Simulation summary

Mg5VO6 (P-3m1) by r2SCAN => energy lowering from the most stable collinear to a spiral spin structure 3.1 meV per magnetic atom, turn angle per unit length of the magnetic spiral 808 ° per nm, spin-spiral period 4 Å, spin-spiral turn angle between the closest neighbors that turn, measured from collinear alignment 60 °